Relaxed structures from a DFT study of interstitial F at the In core of the 30° Shockley partial in InP (F-43m)

They can include metastable forms and reference structures, such as a clean host or a free molecule. Learned potentials proposed many of the starting structures, and made any amorphous part.

The defect in the dipole's cell (FIn288P288, charge +2, net moment 1 μB), relaxed in r2SCAN:
577
Lattice="22.3452 -20.4671 0.9988 21.172 20.4671 -0.9253 0 0 16.707" pbc="T T T"
P 13.006 9.784 -0.403
In 27.543 7.229 -0.255
P 27.513 9.78 -0.257
In 15.435 10.62 -0.276
In 29.908 10.644 -0.35
P 15.469 13.186 -0.254
P 17.894 6.388 -0.227
P 25.143 6.376 -0.193
In 20.311 7.228 -0.191
P 20.284 9.784 -0.209
In 22.696 10.63 -0.204
P 22.698 13.186 -0.167
In 17.895 14.033 -0.176
In 25.104 14.038 -0.201
In 25.21 3.823 -0.131
P 17.967 16.594 -0.086
P 25.128 16.593 -0.119
In 20.393 17.466 -0.062
In 15.858 0.443 0.036
In 22.948 0.417 0.026
P 13.521 -0.478 0.14
In 20.704 -2.98 0.174
In 13.548 -3.032 0.293
In 27.991 -2.996 0.252
P 30.526 -7.237 0.399
P 32.975 -3.761 0.395
In 11.175 -6.561 0.482
In 32.946 -6.353 0.495
P 11.226 -4.048 0.494
P 8.738 -7.284 0.616
In 6.345 -3.004 0.735
In 35.42 -2.97 0.834
P 6.389 -0.442 0.869
In 4.056 0.47 0.987
P 42.967 -0.442 1.096
P 35.645 -0.412 1.24
In 40.585 0.431 1.163
P 4.405 3.003 1.241
In 6.859 3.83 1.304
P 6.92 6.387 1.422
In 35.968 3.927 1.508
P 9.972 -0.635 1.63
P 35.978 6.464 1.554
In 9.359 7.197 1.619
P 11.891 2.921 1.718
P 33.551 3.167 1.728
In 31.128 7.324 1.718
P 31.127 9.858 1.736
In 11.795 10.654 1.668
In 14.302 3.823 1.846
P 14.244 6.38 1.765
P 28.755 6.404 1.836
P 16.655 9.783 1.822
In 26.308 10.633 1.838
In 28.794 3.853 1.901
P 21.523 6.379 1.905
In 16.669 7.224 1.853
In 23.931 7.228 1.894
P 23.902 9.783 1.882
In 19.075 10.627 1.88
P 19.095 13.187 1.915
P 26.304 13.187 1.873
In 21.51 14.041 1.932
P 19.182 2.978 1.955
P 26.415 2.973 1.968
In 21.591 3.825 1.971
P 21.568 16.6 2.022
In 23.98 17.468 1.997
P 31.307 -0.452 2.079
P 24.168 -0.443 2.122
In 12.243 0.41 2.144
In 19.348 0.429 2.135
In 26.555 0.422 2.097
In 33.54 0.687 2.144
In 21.95 -16.612 2.244
P 16.948 -0.423 2.186
P 19.54 -17.479 2.288
P 22.009 -14.056 2.332
In 24.427 -13.208 2.34
In 21.996 -6.389 2.342
P 21.928 -3.835 2.268
In 17.103 -2.975 2.3
In 24.338 -2.994 2.279
In 17.216 -13.172 2.392
P 17.206 -10.624 2.424
P 24.446 -10.649 2.373
In 19.616 -9.783 2.375
In 26.867 -9.81 2.42
P 19.585 -7.231 2.359
P 26.857 -7.247 2.391
In 14.754 -6.394 2.447
P 14.709 -3.84 2.409
P 29.236 -3.84 2.372
In 31.658 -2.989 2.428
In 29.278 -6.406 2.468
In 9.961 -3.098 2.476
P 31.726 -10.692 2.565
In 12.374 -9.8 2.566
P 12.357 -7.255 2.609
P 34.165 -7.232 2.607
In 7.531 -6.431 2.712
In 36.6 -6.419 2.821
P 7.557 -3.882 2.773
In 7.819 0.429 2.802
P 36.663 -3.85 2.904
In 39.112 -3.017 3.006
P 2.977 -0.44 3.098
P 39.363 -0.461 3.222
In 0.595 0.438 3.155
In 37 0.417 3.301
P 8.133 2.928 3.377
P 37.12 2.982 3.556
In 10.591 3.721 3.747
P 10.583 6.305 3.73
In 34.776 7.292 3.659
In 32.336 4.02 3.81
P 32.344 6.536 3.798
In 13.001 7.204 3.836
P 13.007 9.779 3.775
In 29.915 10.681 3.833
In 27.54 7.254 3.923
P 27.52 9.805 3.92
In 15.432 10.626 3.9
P 15.46 13.193 3.92
P 15.527 2.972 3.972
P 30.012 2.992 3.979
In 17.953 3.818 4.03
In 25.201 3.833 4.046
P 17.888 6.375 3.954
P 25.144 6.386 3.984
In 20.306 7.223 3.99
P 20.287 9.781 3.971
In 22.7 10.634 3.976
P 22.715 13.193 4.012
In 17.886 14.033 4.003
In 25.124 14.053 3.978
P 22.808 2.972 4.07
P 17.949 16.594 4.098
P 25.189 16.614 4.059
In 20.372 17.46 4.118
P 27.73 -0.454 4.216
P 20.576 -0.436 4.213
In 15.662 0.428 4.238
In 22.963 0.422 4.198
In 30.09 0.431 4.153
P 23.135 -17.473 4.33
In 25.557 -16.612 4.338
In 18.349 -16.608 4.386
P 25.629 -14.055 4.433
In 20.808 -13.198 4.426
P 23.208 -7.24 4.438
In 18.379 -6.388 4.45
P 18.317 -3.836 4.382
P 25.563 -3.847 4.386
In 20.718 -2.987 4.351
In 27.977 -3.002 4.432
P 13.223 -0.431 4.369
P 18.396 -14.052 4.467
In 28.054 -13.214 4.502
P 28.088 -10.651 4.52
P 20.815 -10.642 4.461
In 16.005 -9.786 4.523
In 23.231 -9.797 4.458
P 15.975 -7.238 4.518
In 25.626 -6.405 4.467
In 13.476 -2.98 4.476
P 13.602 -10.64 4.619
In 30.516 -9.811 4.634
P 30.528 -7.234 4.575
P 32.983 -3.758 4.563
In 32.949 -6.352 4.669
In 11.113 -6.346 4.67
P 11.057 -3.758 4.688
P 8.73 -7.24 4.796
In 6.434 -2.999 4.906
In 35.443 -3.006 4.991
P 6.733 -0.44 4.997
In 4.289 0.427 5.138
P 42.884 -0.446 5.28
In 40.507 0.435 5.348
In 33.546 0.68 5.319
P 35.782 -0.465 5.386
P 4.443 2.981 5.412
In 6.883 3.814 5.463
P 6.931 6.376 5.585
In 35.975 3.926 5.653
P 35.98 6.462 5.731
P 33.566 3.145 5.847
In 9.363 7.197 5.788
In 11.795 10.655 5.843
P 11.841 2.887 5.926
P 14.23 6.358 5.948
In 31.121 7.332 5.895
P 31.125 9.864 5.91
In 14.274 3.793 6.035
In 28.781 3.86 6.044
P 28.749 6.41 6.006
In 16.657 7.215 6.029
P 16.649 9.778 5.997
In 26.306 10.628 6.02
P 19.19 2.977 6.132
P 26.404 2.974 6.139
P 21.526 6.377 6.084
In 23.933 7.225 6.075
P 23.902 9.779 6.062
In 19.071 10.626 6.056
P 19.093 13.187 6.09
P 26.298 13.179 6.059
In 21.509 14.044 6.105
P 31.432 -0.405 6.216
In 21.598 3.824 6.152
P 21.57 16.603 6.19
In 23.982 17.478 6.156
P 16.969 -0.433 6.286
P 24.138 -0.448 6.31
In 19.363 0.428 6.277
In 26.515 0.423 6.279
In 21.936 -16.61 6.423
P 19.523 -17.477 6.464
P 22.003 -14.054 6.509
In 24.419 -13.198 6.518
P 24.445 -10.641 6.549
P 19.581 -7.232 6.543
In 21.993 -6.392 6.524
P 14.71 -3.85 6.535
P 21.924 -3.838 6.454
P 29.252 -3.826 6.542
In 17.102 -2.983 6.457
In 24.333 -2.998 6.459
In 17.217 -13.173 6.567
P 17.204 -10.625 6.608
In 19.615 -9.785 6.555
In 26.868 -9.803 6.599
P 26.863 -7.24 6.567
In 14.759 -6.402 6.604
In 29.285 -6.396 6.643
In 31.672 -2.952 6.587
In 12.104 0.404 6.565
P 31.727 -10.693 6.739
In 12.374 -9.807 6.699
P 12.359 -7.263 6.697
P 34.164 -7.234 6.781
In 7.526 -6.447 6.911
In 9.926 -3.098 6.918
In 36.597 -6.418 7.004
P 7.527 -3.901 6.999
P 36.652 -3.85 7.094
In 39.096 -3.007 7.189
P 2.991 -0.426 7.189
In 7.68 0.446 7.23
In 0.595 0.437 7.278
P 39.302 -0.448 7.421
In 36.935 0.466 7.515
P 8.09 2.965 7.58
P 9.931 -0.626 7.743
P 37.108 3.011 7.728
In 34.767 7.309 7.83
In 10.56 3.741 7.944
In 32.32 3.976 7.921
P 10.575 6.32 7.909
P 32.349 6.503 7.951
In 12.996 7.21 8.014
P 13.006 9.785 7.952
In 29.908 10.644 8.023
P 15.556 2.976 8.146
P 29.987 3.012 8.132
P 17.895 6.389 8.129
In 27.542 7.232 8.109
P 20.284 9.783 8.147
P 27.512 9.782 8.102
In 15.433 10.629 8.077
P 15.463 13.196 8.099
In 30.096 0.466 8.226
In 17.967 3.837 8.203
In 25.209 3.823 8.233
P 25.143 6.376 8.166
In 20.312 7.228 8.166
In 22.696 10.63 8.153
P 22.698 13.186 8.189
In 17.889 14.043 8.179
In 25.104 14.037 8.156
P 25.129 16.592 8.237
P 22.81 2.968 8.254
P 17.955 16.606 8.273
In 20.384 17.471 8.292
P 27.745 -0.451 8.355
P 20.541 -0.43 8.402
In 15.86 0.444 8.392
In 22.944 0.416 8.393
P 23.135 -17.475 8.5
In 25.561 -16.615 8.498
In 20.702 -2.981 8.529
P 13.522 -0.477 8.496
In 18.347 -16.606 8.565
P 18.395 -14.051 8.645
P 25.629 -14.059 8.599
In 20.806 -13.198 8.605
P 20.818 -10.643 8.639
In 23.233 -9.797 8.637
P 23.213 -7.241 8.615
In 18.365 -6.382 8.629
In 25.629 -6.402 8.643
P 18.296 -3.827 8.562
P 25.571 -3.844 8.56
In 13.549 -3.031 8.648
In 27.986 -2.998 8.601
In 28.059 -13.228 8.669
P 28.088 -10.661 8.694
In 15.989 -9.78 8.701
P 15.956 -7.228 8.699
P 32.974 -3.768 8.727
P 13.576 -10.611 8.795
In 30.514 -9.818 8.808
P 30.525 -7.24 8.751
In 11.176 -6.561 8.839
In 32.946 -6.358 8.842
P 11.226 -4.048 8.849
P 8.739 -7.283 8.978
In 6.346 -3.004 9.092
In 35.416 -2.989 9.173
P 6.389 -0.442 9.225
In 4.056 0.469 9.344
P 42.92 -0.434 9.448
In 40.522 0.43 9.518
P 35.671 -0.435 9.552
P 4.406 3.002 9.598
In 6.859 3.831 9.659
In 35.956 3.925 9.827
P 6.92 6.387 9.776
P 35.974 6.461 9.898
P 9.973 -0.636 9.986
In 33.459 0.672 9.986
P 33.534 3.179 9.972
In 9.359 7.198 9.973
In 11.793 10.658 10.022
P 11.892 2.922 10.073
P 14.244 6.382 10.12
In 31.153 7.28 10.081
P 31.136 9.824 10.093
In 14.302 3.825 10.2
In 28.812 3.842 10.248
P 28.766 6.393 10.19
In 16.668 7.228 10.206
P 16.653 9.787 10.175
P 23.903 9.781 10.239
In 19.073 10.632 10.233
In 26.309 10.631 10.198
P 26.305 13.185 10.23
P 31.261 -0.484 10.306
P 19.185 2.977 10.312
P 26.429 2.966 10.323
In 21.595 3.824 10.331
P 21.525 6.378 10.262
In 23.933 7.227 10.254
P 19.091 13.192 10.267
In 21.506 14.045 10.285
In 23.976 17.47 10.35
P 21.563 16.604 10.374
P 16.95 -0.424 10.543
P 24.187 -0.441 10.481
In 12.243 0.411 10.498
In 19.35 0.429 10.495
In 26.584 0.415 10.463
P 19.518 -17.48 10.643
In 21.934 -16.616 10.598
P 21.93 -3.834 10.621
In 24.341 -2.993 10.633
P 22.002 -14.059 10.686
In 17.212 -13.174 10.743
In 24.421 -13.211 10.694
P 24.443 -10.652 10.726
In 19.614 -9.784 10.728
P 26.854 -7.251 10.743
P 19.585 -7.231 10.712
In 21.996 -6.389 10.696
P 29.232 -3.848 10.72
In 17.103 -2.977 10.655
P 17.204 -10.626 10.776
In 26.864 -9.813 10.773
In 14.753 -6.398 10.801
In 29.276 -6.412 10.82
P 14.709 -3.843 10.763
In 9.961 -3.099 10.831
In 31.654 -2.996 10.753
P 31.725 -10.692 10.919
In 12.375 -9.81 10.92
P 12.357 -7.264 10.963
P 34.161 -7.228 10.96
In 7.532 -6.433 11.072
P 7.558 -3.883 11.13
In 36.595 -6.41 11.178
In 7.822 0.43 11.156
P 36.647 -3.839 11.265
In 39.093 -2.996 11.362
P 2.961 -0.437 11.448
In 0.574 0.437 11.501
P 39.274 -0.434 11.58
In 36.884 0.449 11.702
P 8.134 2.929 11.731
P 37.073 3.005 11.913
In 34.776 7.274 12.012
F 33.508 0.775 12.098
In 10.592 3.722 12.1
P 10.583 6.306 12.084
P 13.006 9.782 12.129
In 32.388 3.896 12.158
P 32.369 6.443 12.151
In 13 7.207 12.19
In 29.925 10.661 12.187
P 15.526 2.971 12.325
P 30.032 2.974 12.328
P 17.887 6.376 12.306
P 25.153 6.38 12.339
In 20.305 7.224 12.342
In 27.552 7.241 12.28
P 20.285 9.782 12.322
P 27.526 9.794 12.275
In 15.43 10.63 12.253
In 22.698 10.635 12.328
P 15.455 13.198 12.275
In 25.122 14.054 12.33
P 22.82 2.971 12.426
In 17.952 3.819 12.383
In 25.217 3.827 12.402
P 22.713 13.195 12.363
In 17.881 14.041 12.354
P 17.94 16.603 12.446
P 25.187 16.616 12.41
In 30.2 0.426 12.461
In 20.365 17.465 12.47
P 20.59 -0.435 12.569
P 27.807 -0.446 12.568
In 15.661 0.427 12.592
In 22.983 0.42 12.559
P 23.126 -17.474 12.682
In 18.32 -16.612 12.739
In 25.55 -16.612 12.69
P 18.32 -3.837 12.736
P 25.571 -3.843 12.739
In 20.721 -2.986 12.705
P 13.222 -0.433 12.723
P 18.387 -14.054 12.821
P 25.626 -14.056 12.786
In 20.801 -13.201 12.779
P 20.813 -10.643 12.814
In 23.229 -9.797 12.811
P 23.21 -7.239 12.792
In 18.378 -6.389 12.804
In 25.629 -6.403 12.821
In 13.475 -2.983 12.829
In 27.986 -2.997 12.783
In 28.052 -13.214 12.855
P 28.088 -10.651 12.873
In 16.003 -9.793 12.877
P 15.975 -7.244 12.872
P 30.528 -7.233 12.928
P 32.974 -3.743 12.914
P 13.602 -10.655 12.973
In 30.516 -9.811 12.987
In 11.113 -6.353 13.024
In 32.947 -6.34 13.021
P 11.057 -3.764 13.041
P 8.734 -7.256 13.15
In 6.432 -2.997 13.259
P 6.73 -0.438 13.348
In 35.436 -3.003 13.369
In 4.285 0.428 13.484
P 42.863 -0.441 13.628
In 40.478 0.434 13.69
P 4.442 2.982 13.761
In 6.882 3.814 13.815
P 35.822 -0.483 13.851
P 6.931 6.377 13.938
In 35.98 3.939 14.044
P 35.984 6.473 14.096
In 9.363 7.198 14.142
In 33.623 0.669 14.201
In 31.15 7.285 14.24
In 11.793 10.66 14.197
P 11.84 2.887 14.279
P 33.575 3.177 14.298
P 14.23 6.358 14.3
P 16.649 9.777 14.348
P 31.134 9.827 14.26
In 14.272 3.793 14.388
In 28.811 3.84 14.407
P 21.526 6.378 14.434
P 28.765 6.392 14.36
In 16.656 7.214 14.38
In 23.934 7.225 14.424
P 23.901 9.779 14.412
In 19.07 10.626 14.406
In 26.307 10.626 14.369
P 19.093 13.187 14.437
P 26.297 13.178 14.41
P 19.191 2.977 14.483
P 26.426 2.967 14.495
In 21.599 3.824 14.501
In 21.508 14.044 14.455
P 21.57 16.604 14.537
In 23.982 17.48 14.506
P 16.97 -0.434 14.638
P 31.404 -0.426 14.626
In 19.364 0.428 14.627
In 26.574 0.416 14.635
P 24.18 -0.441 14.665
P 19.507 -17.478 14.814
In 21.924 -16.611 14.773
P 21.93 -3.834 14.807
In 17.102 -2.985 14.81
In 24.341 -2.993 14.813
P 21.998 -14.055 14.861
In 17.221 -13.168 14.925
In 24.415 -13.199 14.871
P 24.444 -10.642 14.902
In 19.618 -9.781 14.909
P 19.584 -7.228 14.897
P 26.861 -7.242 14.921
In 21.997 -6.389 14.877
P 14.71 -3.853 14.888
P 29.248 -3.832 14.898
In 12.102 0.403 14.918
P 17.207 -10.621 14.963
In 26.866 -9.805 14.953
P 12.36 -7.271 15.05
In 14.758 -6.405 14.957
In 29.283 -6.4 14.998
In 31.671 -2.973 14.961
P 31.727 -10.692 15.093
In 12.375 -9.816 15.051
P 34.16 -7.227 15.136
In 7.526 -6.447 15.257
P 7.526 -3.902 15.349
In 9.925 -3.098 15.27
In 36.597 -6.421 15.366
P 36.651 -3.856 15.465
In 39.096 -3.011 15.549
P 2.994 -0.425 15.536
In 0.599 0.439 15.618
In 7.678 0.447 15.58
P 39.343 -0.457 15.804
In 36.993 0.465 15.935
P 8.089 2.965 15.932
P 9.93 -0.626 16.094
P 37.12 3.016 16.11
In 34.769 7.314 16.195
In 10.56 3.741 16.296
P 10.574 6.32 16.262
P 32.354 6.503 16.338
In 32.335 3.975 16.366
In 12.996 7.209 16.366
P 15.555 2.976 16.497
P 30 3.01 16.515
P 22.811 2.968 16.602
In 17.966 3.837 16.553
P 20.544 -0.429 16.749
P 27.785 -0.445 16.741
In 30.15 0.469 16.662
P 23.135 -17.474 16.845
In 25.561 -16.614 16.848
In 18.356 -16.601 16.927
P 18.297 -3.826 16.914
P 25.575 -3.84 16.916
P 25.63 -14.058 16.951
P 18.4 -14.047 17.002
In 20.811 -13.195 16.96
In 28.06 -13.227 17.022
P 28.089 -10.66 17.047
P 20.821 -10.64 16.992
In 23.235 -9.795 16.99
P 23.215 -7.238 16.969
In 18.367 -6.381 16.982
In 25.632 -6.399 16.997
In 15.991 -9.778 17.056
P 15.958 -7.226 17.053
P 13.577 -10.606 17.153
In 30.515 -9.816 17.163
